First-principles data

The reaction P-O + H2 → P-H + H-O of one molecule with one P-O bond in borophosphosilicate glass with a 3:2:14 molar ratio of boron to phosphorus to silicon (model composition Si28B6P4O75) (at one 1.57 Å bond picked as typical, with the attacked P bonded to 4 O, and the leaving O to 1 P and 1 Si at an angle of 128° to the bond, in the product) was studied in r2SCAN+rVV10 (remark: the glass is a bond-switching model), where its interatomic distance from the attacked P center to the leaving-group O equals 2.95 angstrom, its separation between the P under attack and the incoming molecule's attacking H equals 1.40 angstrom, its H(attacking)–H(transferred) distance equals 4.57 angstrom and its distance between the leaving-group oxygen and the transferring hydrogen equals 0.97 angstrom.
Within r2SCAN+rVV10, the reaction P-O + H2 → P-H + H-O of one molecule with one P-O bond in amorphous phosphosilicate with a 1:8 phosphorus-to-silicon atom ratio (represented by Si32P4O74) (at one 1.55 Å bond picked for a low transition state, with the attacked P bonded to 4 O, and the leaving O to 1 P and 1 Si at an angle of 147° to the bond, in the product) (remark: the glass is a bond-switching model) is found to have an interatomic distance from the attacked P center to the leaving-group O of 2.79 angstrom, a separation between the P under attack and the incoming molecule's attacking H of 1.38 angstrom, a H(attacking)–H(transferred) distance of 2.80 angstrom and a distance between the leaving-group oxygen and the transferring hydrogen of 0.97 angstrom.